Relaxed structures from a DFT study of an adlayer of CH3CH(CH2)CH3 on Al-terminated NiAl(100)

They can include metastable forms and reference structures, such as a clean host or a free molecule. Learned potentials proposed many of the starting structures, and made any amorphous part.

A slab (Al48C32H72Ni36), relaxed in rev-vdW-DF2 with the first 48 atoms held:
188
Lattice="10.3862 0 0 -3.9947 9.5872 0 0 0 27.5" pbc="T T F"
Al 1.997 0.4 6
Al 5.992 1.198 6
Al -0.399 1.997 6
Al 3.595 2.796 6
Al 7.59 3.595 6
Al 1.198 4.394 6
Al 5.193 5.193 6
Al -1.198 5.992 6
Al 2.796 6.791 6
Al 6.791 7.59 6
Al 0.399 8.389 6
Al 4.394 9.188 6
Ni 0 0 7.44
Ni 3.995 0.799 7.44
Ni 7.989 1.598 7.44
Ni 1.598 2.397 7.44
Ni 5.593 3.196 7.44
Ni -0.799 3.995 7.44
Ni 3.196 4.794 7.44
Ni 7.19 5.593 7.44
Ni 0.799 6.392 7.44
Ni 4.794 7.19 7.44
Ni -1.598 7.989 7.44
Ni 2.397 8.788 7.44
Al 1.997 0.4 8.881
Al 5.992 1.198 8.881
Al -0.399 1.997 8.881
Al 3.595 2.796 8.881
Al 7.59 3.595 8.881
Al 1.198 4.394 8.881
Al 5.193 5.193 8.881
Al -1.198 5.992 8.881
Al 2.796 6.791 8.881
Al 6.791 7.59 8.881
Al 0.399 8.389 8.881
Al 4.394 9.188 8.881
Ni 0 0 10.321
Ni 3.995 0.799 10.321
Ni 7.989 1.598 10.321
Ni 1.598 2.397 10.321
Ni 5.593 3.196 10.321
Ni -0.799 3.995 10.321
Ni 3.196 4.794 10.321
Ni 7.19 5.593 10.321
Ni 0.799 6.392 10.321
Ni 4.794 7.19 10.321
Ni -1.598 7.989 10.321
Ni 2.397 8.788 10.321
Al 6.012 1.175 11.704
Al 7.623 3.579 11.681
Al -1.179 5.968 11.704
Al 0.432 8.372 11.681
Al 1.933 0.432 11.763
Al -0.387 1.996 11.792
Al 3.555 2.827 11.75
Al 1.217 4.374 11.772
Al 5.129 5.225 11.763
Al 2.809 6.789 11.792
Al 6.75 7.621 11.75
Al 4.413 9.168 11.772
Ni 3.913 0.825 13.08
Ni 5.583 3.223 13.091
Ni 7.109 5.619 13.08
Ni -1.607 8.016 13.091
Ni 10.313 0.032 13.346
Ni 8.069 1.504 13.257
Ni -0.627 3.929 13.322
Ni 3.122 4.826 13.346
Ni 0.878 6.298 13.257
Ni 2.569 8.723 13.322
Ni 1.568 2.417 13.366
Ni 4.764 7.211 13.366
Al 7.611 3.623 14.286
Al 0.42 8.416 14.286
Al 5.979 1.2 14.351
Al -1.211 5.994 14.351
Al 6.88 7.594 14.55
Al 3.684 2.8 14.55
Al 1.989 0.373 14.675
Al 5.185 5.166 14.675
Al -0.451 1.979 14.88
Al 2.744 6.772 14.88
Al 1.202 4.38 15.023
Al 4.398 9.174 15.023
H 3.577 1.108 16.142
H 6.803 1.905 16.13
H 6.773 5.902 16.142
H -0.387 6.699 16.131
H 5.751 0.407 16.19
H -1.439 5.201 16.19
H 6.852 3.963 16.29
H -0.338 8.757 16.291
C 3.872 2.123 16.397
H 8.324 2.727 16.389
C 7.068 6.917 16.397
H 1.134 7.521 16.389
C 1.581 0.287 16.678
H 4.045 4.275 16.719
C 4.777 5.08 16.678
H -3.146 9.068 16.719
H 0.98 1.2 16.764
C 6.143 1.28 16.758
C -1.051 2.55 16.781
H -0.599 3.545 16.816
H 4.175 5.993 16.764
C -1.047 6.073 16.759
C 2.145 7.343 16.781
H 2.597 8.338 16.816
H 3.004 2.573 16.876
H 6.2 7.367 16.876
H 1.439 3.006 17.01
H 4.635 7.8 17.01
C 1.444 4.087 17.225
H 2.487 4.389 17.184
C 4.64 8.88 17.224
H 5.683 9.183 17.184
H 6.84 0.795 17.444
C 5.023 2.084 17.366
H 5.338 3.104 17.405
C 6.966 4.156 17.38
H -0.35 5.588 17.444
C -2.167 6.878 17.366
H -1.852 7.898 17.405
C -0.224 8.949 17.38
H 7.929 4.616 17.523
H 0.739 9.409 17.523
H 7.031 3.184 17.847
H -0.159 7.978 17.847
C 2.596 0.196 17.851
C 5.792 4.989 17.85
H 2.957 1.207 17.956
H 6.153 6.001 17.956
H 8.333 1.281 18.08
H 1.142 6.074 18.08
C 9.125 2 18.22
C 1.934 6.793 18.22
H -0.045 0.216 18.509
H 0.854 1.684 18.525
H 3.151 5.01 18.509
H 4.049 6.478 18.525
H 0.123 3.369 18.672
H 3.318 8.163 18.672
C -0.086 1.248 18.816
C 0.973 4.01 18.78
C 3.11 6.041 18.817
C 4.168 8.803 18.779
C 4.852 1.747 18.865
C -2.339 6.54 18.865
H 4.758 0.695 19.123
H 2.431 2.428 19.071
H -1.618 4.027 19.097
H 7.954 5.489 19.123
H 5.627 7.222 19.07
H 1.578 8.821 19.098
H 4.011 2.257 19.318
C 8.636 2.98 19.339
C 5.432 4.623 19.319
H 7.207 7.05 19.318
C 1.445 7.773 19.339
C -1.758 9.417 19.319
H 6.931 0.965 19.43
H 5.726 2.131 19.394
H 4.564 3.985 19.433
H -0.259 5.759 19.431
H -1.464 6.924 19.394
H -2.627 8.778 19.433
H 7.587 2.831 19.598
C 1.971 3.229 19.638
H 0.396 7.625 19.599
C 5.166 8.023 19.637
C 7.658 0.254 19.799
H 6.279 4.115 19.793
C 0.467 5.048 19.8
H -0.912 8.909 19.793
H 2.057 0.722 19.923
H -0.112 1.254 19.913
H 5.253 5.516 19.923
H 3.084 6.048 19.913
H 2.752 3.869 20.06
H 5.948 8.663 20.059
H 8.46 0.799 20.296
H 9.191 2.806 20.269
H 1.27 5.593 20.296
H 2.001 7.6 20.27
H 1.446 2.774 20.493
H 4.643 7.567 20.492
H -0.039 4.476 20.593
H 3.157 9.27 20.592

A slab (Al48C32H72Ni36), relaxed in rev-vdW-DF2 with the first 48 atoms held:
188
Lattice="10.3862 0 0 -3.9947 9.5872 0 0 0 27.5" pbc="T T F"
Al 1.997 0.4 6
Al 5.992 1.198 6
Al -0.399 1.997 6
Al 3.595 2.796 6
Al 7.59 3.595 6
Al 1.198 4.394 6
Al 5.193 5.193 6
Al -1.198 5.992 6
Al 2.796 6.791 6
Al 6.791 7.59 6
Al 0.399 8.389 6
Al 4.394 9.188 6
Ni 0 0 7.44
Ni 3.995 0.799 7.44
Ni 7.989 1.598 7.44
Ni 1.598 2.397 7.44
Ni 5.593 3.196 7.44
Ni -0.799 3.995 7.44
Ni 3.196 4.794 7.44
Ni 7.19 5.593 7.44
Ni 0.799 6.392 7.44
Ni 4.794 7.19 7.44
Ni -1.598 7.989 7.44
Ni 2.397 8.788 7.44
Al 1.997 0.4 8.881
Al 5.992 1.198 8.881
Al -0.399 1.997 8.881
Al 3.595 2.796 8.881
Al 7.59 3.595 8.881
Al 1.198 4.394 8.881
Al 5.193 5.193 8.881
Al -1.198 5.992 8.881
Al 2.796 6.791 8.881
Al 6.791 7.59 8.881
Al 0.399 8.389 8.881
Al 4.394 9.188 8.881
Ni 0 0 10.321
Ni 3.995 0.799 10.321
Ni 7.989 1.598 10.321
Ni 1.598 2.397 10.321
Ni 5.593 3.196 10.321
Ni -0.799 3.995 10.321
Ni 3.196 4.794 10.321
Ni 7.19 5.593 10.321
Ni 0.799 6.392 10.321
Ni 4.794 7.19 10.321
Ni -1.598 7.989 10.321
Ni 2.397 8.788 10.321
Al 5.963 1.217 11.693
Al -0.358 1.974 11.747
Al 7.57 3.611 11.705
Al 1.248 4.365 11.747
Al -1.228 6.01 11.693
Al 2.837 6.768 11.747
Al 0.379 8.404 11.704
Al 4.443 9.158 11.747
Al 1.978 0.416 11.781
Al 3.585 2.796 11.778
Al 5.174 5.21 11.78
Al 6.78 7.588 11.778
Ni 8.033 1.544 13.117
Ni -0.704 3.972 13.097
Ni 0.84 6.337 13.116
Ni 2.491 8.768 13.096
Ni 3.82 0.884 13.322
Ni 1.64 2.423 13.344
Ni 5.463 3.286 13.303
Ni 3.21 4.758 13.282
Ni 7.012 5.677 13.327
Ni 4.834 7.215 13.343
Ni -1.728 8.075 13.301
Ni 6.406 9.55 13.281
Al 5.993 1.17 14.296
Al 7.589 3.606 14.319
Al -1.199 5.961 14.296
Al 0.399 8.4 14.316
Al 2.719 6.816 14.549
Al -0.474 2.021 14.552
Al 1.287 4.415 14.76
Al 4.482 9.207 14.759
Al 1.846 0.42 14.862
Al 5.038 5.217 14.867
Al 3.694 2.714 15.01
Al 6.89 7.507 15.012
H 6.999 2.793 16.011
H -0.195 7.589 16.003
H -0.257 3.704 16.172
H 7.95 4.375 16.189
H 2.941 8.497 16.171
H 0.761 9.17 16.178
H 6.877 0.82 16.359
C -0.542 2.683 16.419
H -0.319 5.617 16.362
C 2.653 7.476 16.416
H 5.056 1.55 16.535
H -2.158 6.321 16.541
C 7.568 3.461 16.689
C 0.376 8.257 16.68
H 9.736 0.49 16.793
C 1.787 4.502 16.79
H 2.547 5.285 16.796
C 4.983 9.293 16.789
H 3.084 0.612 16.869
C 2.009 0.769 16.883
H 1.97 1.863 16.889
H 0.334 2.213 16.857
H 2.38 3.585 16.898
H 6.27 5.391 16.877
C 5.197 5.562 16.892
H 5.169 6.657 16.899
H 3.525 7.004 16.856
H 5.577 8.377 16.896
C 4.542 2.401 17.01
H 5.256 3.214 16.964
C -2.655 7.182 17.015
H -1.927 7.983 16.966
C 6.762 0.639 17.448
H 8.39 1.685 17.43
C 8.675 2.715 17.368
H 6.811 3.824 17.373
H 1.195 6.481 17.421
C 1.48 7.511 17.361
H -0.381 8.625 17.361
C -0.429 5.436 17.451
H 5.797 0.187 17.598
H -1.394 4.983 17.605
H 6.689 1.619 17.895
C 0.728 4.586 17.94
H -0.503 6.416 17.899
H -3.21 8.995 17.947
C 3.924 9.377 17.939
H 0.358 3.571 17.993
H 3.97 4.205 17.962
H 3.555 8.361 17.993
C 1.427 0.236 18.228
C 4.612 5.035 18.239
H 3.858 0.922 18.295
H 7.031 5.715 18.309
H -0.477 1.166 18.508
C 4.214 1.926 18.502
H 2.289 2.912 18.512
H 2.715 5.98 18.507
C 7.4 6.715 18.51
H 5.483 7.715 18.517
C 1.458 7.971 18.848
C 8.659 3.175 18.855
H -1.061 8.379 18.932
C 0.493 1.167 18.977
H 6.15 3.622 18.951
H 8.545 4.243 18.987
C 3.679 5.968 18.985
H 1.331 9.038 18.975
H 0.84 2.19 19.051
H 4.036 6.986 19.072
C 3.081 2.649 19.195
C 6.277 7.457 19.201
H 7.759 2.75 19.31
C 5.575 4.476 19.293
H 0.564 7.536 19.303
C -1.603 9.254 19.276
C 8.145 0.072 19.456
H -0.889 2.855 19.468
C 0.959 4.864 19.456
H 2.301 7.664 19.462
H 6.259 1.675 19.571
H -0.946 6.429 19.577
H 3.11 0.357 19.699
H 8.388 1.094 19.727
C 5.186 1.671 19.726
H 3.427 3.559 19.676
H 6.263 5.184 19.738
H 1.194 5.888 19.731
C -2.018 6.453 19.735
H 6.631 8.37 19.668
H 1.722 4.232 19.902
H 4.906 9.023 19.908
H 0.347 0.818 20.012
H 2.663 2.043 20.008
H 0.021 4.615 19.967
H 3.522 5.611 20.015
H 5.857 6.865 20.024
H 3.208 9.42 19.963
H 4.982 4.134 20.145
H -2.19 8.938 20.141
H 4.943 0.686 20.154
H -2.284 5.479 20.174
H 4.987 2.376 20.537
H -2.196 7.172 20.539

A slab (Al48C32H72Ni36), relaxed in rev-vdW-DF2 with the first 48 atoms held:
188
Lattice="10.3862 0 0 -3.9947 9.5872 0 0 0 27.5" pbc="T T F"
Al 1.997 0.4 6
Al 5.992 1.198 6
Al -0.399 1.997 6
Al 3.595 2.796 6
Al 7.59 3.595 6
Al 1.198 4.394 6
Al 5.193 5.193 6
Al -1.198 5.992 6
Al 2.796 6.791 6
Al 6.791 7.59 6
Al 0.399 8.389 6
Al 4.394 9.188 6
Ni 0 0 7.44
Ni 3.995 0.799 7.44
Ni 7.989 1.598 7.44
Ni 1.598 2.397 7.44
Ni 5.593 3.196 7.44
Ni -0.799 3.995 7.44
Ni 3.196 4.794 7.44
Ni 7.19 5.593 7.44
Ni 0.799 6.392 7.44
Ni 4.794 7.19 7.44
Ni -1.598 7.989 7.44
Ni 2.397 8.788 7.44
Al 1.997 0.4 8.881
Al 5.992 1.198 8.881
Al -0.399 1.997 8.881
Al 3.595 2.796 8.881
Al 7.59 3.595 8.881
Al 1.198 4.394 8.881
Al 5.193 5.193 8.881
Al -1.198 5.992 8.881
Al 2.796 6.791 8.881
Al 6.791 7.59 8.881
Al 0.399 8.389 8.881
Al 4.394 9.188 8.881
Ni 0 0 10.321
Ni 3.995 0.799 10.321
Ni 7.989 1.598 10.321
Ni 1.598 2.397 10.321
Ni 5.593 3.196 10.321
Ni -0.799 3.995 10.321
Ni 3.196 4.794 10.321
Ni 7.19 5.593 10.321
Ni 0.799 6.392 10.321
Ni 4.794 7.19 10.321
Ni -1.598 7.989 10.321
Ni 2.397 8.788 10.321
Al 5.964 1.211 11.699
Al 7.575 3.61 11.699
Al 1.24 4.372 11.743
Al -1.226 6.004 11.699
Al 0.385 8.403 11.699
Al 4.435 9.165 11.743
Al 1.975 0.421 11.787
Al -0.36 1.973 11.753
Al 3.58 2.801 11.768
Al 5.17 5.214 11.787
Al 2.835 6.766 11.753
Al 6.775 7.595 11.768
Ni 8.026 1.546 13.126
Ni -0.69 3.961 13.114
Ni 0.835 6.339 13.126
Ni 2.506 8.755 13.114
Ni 3.824 0.921 13.321
Ni 1.637 2.453 13.344
Ni 5.476 3.258 13.264
Ni 3.181 4.742 13.291
Ni 7.019 5.715 13.321
Ni 4.833 7.246 13.344
Ni -1.714 8.052 13.264
Ni 6.377 9.535 13.291
Al 5.981 1.162 14.311
Al 7.595 3.624 14.298
Al -1.21 5.955 14.311
Al 0.405 8.418 14.298
Al -0.462 2.008 14.56
Al 2.734 6.801 14.56
Al 1.873 0.396 14.761
Al 1.263 4.436 14.83
Al 5.069 5.19 14.761
Al 4.459 9.229 14.83
Al 3.693 2.769 15.051
Al 6.888 7.562 15.051
H 7.067 2.695 15.906
H -0.124 7.488 15.906
H -0.297 3.655 16.224
H 7.977 4.298 16.159
H 2.899 8.448 16.224
H 0.786 9.092 16.159
H 6.662 0.864 16.431
C -0.555 2.618 16.441
H -0.528 5.657 16.431
C 2.641 7.411 16.441
C 7.562 3.38 16.625
C 0.371 8.173 16.625
H 3.17 0.622 16.714
C 2.091 0.748 16.721
H 1.993 1.838 16.684
H 6.366 5.416 16.714
C 5.287 5.541 16.721
H 5.189 6.632 16.684
H 4.635 1.465 16.852
H 0.324 2.175 16.895
C 1.644 4.47 16.922
H -2.556 6.258 16.852
H 3.52 6.969 16.895
C 4.84 9.264 16.922
H 9.675 0.372 16.999
H 2.485 5.166 16.999
H 5.256 3.05 17.064
H 2.11 3.486 17.054
H -1.935 7.843 17.064
H 5.306 8.279 17.054
C 4.341 2.477 17.151
H 6.744 3.725 17.234
C -2.85 7.271 17.151
H -0.446 8.518 17.234
H 8.318 1.594 17.359
C 8.629 2.617 17.352
H 1.128 6.387 17.359
C 1.439 7.41 17.352
C 6.577 0.688 17.526
C -0.613 5.482 17.526
H 5.619 0.212 17.68
H -1.571 5.005 17.68
H 4.02 4.319 17.867
H -3.17 9.112 17.866
H 6.503 1.664 17.998
C 0.535 4.63 18.025
H -0.687 6.457 17.998
C 3.731 9.424 18.025
C 1.575 0.267 18.091
H 0.138 3.63 18.086
C 4.771 5.06 18.091
H 3.334 8.424 18.085
H 3.051 1.584 18.515
H 6.246 6.377 18.515
H -0.202 1.282 18.643
H 2.993 6.076 18.643
H 1.204 2.341 18.707
C 3.848 2.279 18.683
H 6.844 4.733 18.731
H 4.4 7.135 18.707
C 7.043 7.073 18.683
H -0.347 9.526 18.731
C 0.848 1.331 18.898
C 8.617 2.997 18.862
H 5.846 3.321 18.855
C 4.044 6.125 18.898
C 1.427 7.791 18.862
H -1.344 8.114 18.855
H 2.554 4.015 18.96
C 5.843 4.397 18.965
H 5.75 8.808 18.96
C -1.348 9.191 18.965
H 8.613 4.058 19.066
H 1.422 8.851 19.066
H 7.691 2.613 19.297
H 0.5 7.407 19.297
H 5.308 0.746 19.503
H -0.957 2.587 19.456
C 3.167 3.345 19.538
H -1.882 5.539 19.503
H 2.239 7.38 19.456
C 6.363 8.138 19.538
C 7.948 0.153 19.551
C 0.758 4.947 19.551
H 8.859 0.684 19.821
C 4.728 1.612 19.787
H 1.668 5.478 19.821
C -2.462 6.405 19.787
H 7.116 0.756 19.926
H -0.074 5.55 19.926
H 0.925 1.159 19.982
H 5.696 4.607 20.034
H 4.12 5.953 19.982
H -1.494 9.401 20.034
H 3.862 3.938 20.137
H 0.745 4.017 20.133
H -3.328 8.731 20.137
H 3.941 8.81 20.133
H 5.412 2.314 20.279
H 2.523 2.827 20.262
H -1.778 7.107 20.279
H 5.719 7.621 20.262
H 4.039 1.272 20.575
H 7.235 6.065 20.575

A slab (Al48C32H72Ni36), relaxed in rev-vdW-DF2 with the first 48 atoms held:
188
Lattice="10.3862 0 0 -3.9947 9.5872 0 0 0 27.5" pbc="T T F"
Al 1.997 0.4 6
Al 5.992 1.198 6
Al -0.399 1.997 6
Al 3.595 2.796 6
Al 7.59 3.595 6
Al 1.198 4.394 6
Al 5.193 5.193 6
Al -1.198 5.992 6
Al 2.796 6.791 6
Al 6.791 7.59 6
Al 0.399 8.389 6
Al 4.394 9.188 6
Ni 0 0 7.44
Ni 3.995 0.799 7.44
Ni 7.989 1.598 7.44
Ni 1.598 2.397 7.44
Ni 5.593 3.196 7.44
Ni -0.799 3.995 7.44
Ni 3.196 4.794 7.44
Ni 7.19 5.593 7.44
Ni 0.799 6.392 7.44
Ni 4.794 7.19 7.44
Ni -1.598 7.989 7.44
Ni 2.397 8.788 7.44
Al 1.997 0.4 8.881
Al 5.992 1.198 8.881
Al -0.399 1.997 8.881
Al 3.595 2.796 8.881
Al 7.59 3.595 8.881
Al 1.198 4.394 8.881
Al 5.193 5.193 8.881
Al -1.198 5.992 8.881
Al 2.796 6.791 8.881
Al 6.791 7.59 8.881
Al 0.399 8.389 8.881
Al 4.394 9.188 8.881
Ni 0 0 10.321
Ni 3.995 0.799 10.321
Ni 7.989 1.598 10.321
Ni 1.598 2.397 10.321
Ni 5.593 3.196 10.321
Ni -0.799 3.995 10.321
Ni 3.196 4.794 10.321
Ni 7.19 5.593 10.321
Ni 0.799 6.392 10.321
Ni 4.794 7.19 10.321
Ni -1.598 7.989 10.321
Ni 2.397 8.788 10.321
Al 6 1.189 11.732
Al 3.581 2.815 11.697
Al 7.65 3.582 11.697
Al 6.75 7.609 11.723
Al 0.434 8.344 11.681
Al 1.883 0.404 11.753
Al -0.426 1.996 11.816
Al 1.238 4.371 11.788
Al 5.158 5.288 11.775
Al -1.138 5.954 11.778
Al 2.8 6.821 11.806
Al 4.394 9.174 11.8
Ni 3.849 0.719 12.978
Ni 5.638 3.348 13.026
Ni -1.619 7.947 13.128
Ni 7.254 5.613 13.157
Ni 1.523 2.402 13.341
Ni 0.906 6.271 13.297
Ni 10.276 0.062 13.39
Ni 7.994 1.48 13.351
Ni -0.63 3.968 13.351
Ni 3.184 4.893 13.361
Ni 4.661 7.232 13.433
Ni 2.518 8.818 13.402
Al 3.649 2.804 14.308
Al 0.398 8.369 14.306
Al 5.795 1.329 14.385
Al 7.616 3.6 14.353
Al 6.769 7.561 14.4
Al 1.991 0.369 14.644
Al 5.238 5.172 14.734
Al -1.097 5.97 14.678
Al -0.473 1.99 14.906
Al 2.74 6.785 14.935
Al 1.316 4.314 15.074
Al 4.466 9.145 15.093
H -2.62 7.876 15.949
H 3.941 0.951 16.036
C 4.449 1.896 15.965
H 6.417 0.309 16.138
H 3.636 2.609 16.249
H 6.881 6.291 16.22
H -0.137 8.758 16.307
H 7.302 4.417 16.373
H 7.6 1.583 16.523
H 1.372 7.688 16.512
H 8.754 3.192 16.586
C 1.82 0.499 16.68
H 1.37 1.499 16.722
H 5.906 3.09 16.671
C -0.835 6.078 16.695
C 7.327 7.172 16.698
C 6.66 1.13 16.839
C 4.957 5.068 16.788
H 0.175 6.476 16.818
C -0.772 2.572 16.86
H 0.038 3.309 16.909
H 4.288 4.213 16.887
H 4.285 5.932 16.863
C 2.355 7.365 16.868
H 2.937 8.285 16.892
H -3.019 9.436 16.888
C 5.534 2.121 16.977
H -0.738 5.042 17.031
H 2.283 3.121 17.137
H 2.662 4.821 17.187
H 6.566 7.732 17.227
H 4.907 7.832 17.153
H 5.81 9.344 17.242
C 1.843 4.123 17.286
C 4.815 8.916 17.322
C 0.036 9.087 17.358
H 1.012 9.543 17.415
C 7.227 4.357 17.482
C -1.829 6.893 17.528
H -1.44 7.891 17.574
C 2.889 0.395 17.798
H 6.84 0.598 17.768
H 7.243 3.316 17.76
H 8.143 4.771 17.845
H 3.274 1.409 17.865
C 5.999 5.098 17.944
H 0.111 8.17 17.919
H 6.275 6.143 18.005
H 8.537 1.322 18.164
H 1.352 6.117 18.173
C 9.351 2.017 18.282
C 2.137 6.846 18.31
C 5.162 2.213 18.442
H 0.172 0.221 18.61
H 1.074 1.685 18.585
H 4.36 2.929 18.59
H 4.268 6.548 18.62
H 0.506 3.304 18.685
H 3.362 5.084 18.703
C 1.327 3.978 18.819
H 3.515 8.212 18.805
C 0.133 1.261 18.889
H 4.882 1.257 18.895
C 3.327 6.134 18.946
C 4.344 8.883 18.89
H 6.027 2.563 19.007
C -2.02 6.606 19.037
H -1.265 4.059 19.121
H 1.67 8.901 19.148
H 5.887 7.381 19.212
C 2.563 0.009 19.269
H 2.856 2.453 19.328
H -2.143 5.571 19.348
H -0.018 5.668 19.296
C 8.89 3.032 19.37
H -2.881 7.145 19.429
C 1.599 7.843 19.4
H -2.211 8.846 19.355
H 7.027 1.035 19.541
C 5.737 4.808 19.472
H 7.82 2.966 19.573
H -1.166 7.002 19.591
H 4.833 4.264 19.727
H 0.556 7.635 19.651
H -0.529 9.195 19.743
C 2.29 3.257 19.783
C 0.718 5.026 19.763
C 5.367 8.152 19.773
C 7.794 0.346 19.894
H 2.257 0.848 19.888
H 6.576 4.244 19.894
H 0.109 1.291 19.987
H 5.703 5.74 20.04
H 3.309 6.207 20.041
H 6.111 8.82 20.218
H -1.002 2.829 20.329
H 2.996 3.945 20.264
H 1.46 5.641 20.271
H 2.149 7.713 20.341
H 8.583 0.928 20.371
H 1.696 2.816 20.6
H 0.203 4.473 20.563
H 4.849 7.659 20.61
H 3.331 9.351 20.702
